Simulation summary

Within r²SCAN, an In atom (bonded to 4 O; 3.79 Å from the defect) at interstitial H (charge +1; as a hydroxyl; nearest metals In at 2.6 Å, In at 2.6 Å, In at 3.0 Å, Ga at 3.2 Å and In at 3.8 Å) in amorphous In-Ga-Zn-O (In:Ga:Zn = 3:1:1) (remark: not checked against measurements; a learned potential made the glass; without the cell's charged background, about 0.2 eV higher per unit of positive charge; with the core hole its sign may differ) is found to have an initial-state In 1s binding-energy shift (relative to its element's mean in the defect-free film) of -0.10 eV and an initial-state In 1s binding-energy shift (relative to the same atom without the defect) of 0.03 eV.
Within r²SCAN, an In atom (bonded to 6 O; 3.55 Å from the defect) at an O vacancy holding two H (charge +2; as one H on metal and a hydroxyl; the missing O was bonded to 2 In and 2 Zn; nearest metals In at 2.0 Å, Zn at 2.5 Å, In at 2.8 Å, Zn at 3.1 Å and Zn at 3.5 Å) in amorphous In-Ga-Zn-O (In:Ga:Zn = 1:1:2) (remark: not checked against measurements; a learned potential made the glass; without the cell's charged background, about 0.2 eV higher per unit of positive charge; with the core hole its sign may differ) is found to have an initial-state In 1s binding-energy shift (relative to its element's mean in the defect-free film) of 0.17 eV and an initial-state In 1s binding-energy shift (relative to the same atom without the defect) of 0.18 eV.
Within r²SCAN, an In atom (with a share of the trapped electrons; neighbours O at 2.15, 2.18 and 2.36 Å; H at 1.99 Å; nearest metal Zn at 2.87 Å; 1.85 Å from the defect) at an O vacancy holding one H (charge -1; as H on metal; the missing O was bonded to 3 In and 1 Zn; nearest metals In at 1.8 Å, In at 2.0 Å, Zn at 2.1 Å, In at 3.2 Å and In at 3.4 Å) in amorphous In-Zn-O with In:Zn = 2:1 (remark: not checked against measurements; a learned potential made the glass; it may ionize in a larger cell; metals trap two of the electrons, and in HSE06 such forms are almost never as stable as charge +1; includes a lasting rearrangement of the glass; without the cell's charged background, about 0.2 eV higher per unit of positive charge; with the core hole its sign may differ) is found to have an initial-state In 1s binding-energy shift (relative to its element's mean in the defect-free film) of 0.58 eV and an initial-state In 1s binding-energy shift (relative to the same atom without the defect) of 1.03 eV.
Within r²SCAN, an In atom (bonded to 5 O and 1 H; to 5 O without the defect; 2.04 Å from the defect) at interstitial H (charge -1; as H on metal; nearest metals Zn at 1.6 Å, In at 2.0 Å, Zn at 3.0 Å, Ga at 3.1 Å and Zn at 3.2 Å) in amorphous In-Ga-Zn-O (In:Ga:Zn = 5:1:6) (remark: not checked against measurements; a learned potential made the glass; usually not the lowest form at this charge; without the cell's charged background, about 0.2 eV higher per unit of positive charge; with the core hole its sign may differ) is found to have an initial-state In 1s binding-energy shift (relative to its element's mean in the defect-free film) of -0.01 eV and an initial-state In 1s binding-energy shift (relative to the same atom without the defect) of 0.01 eV.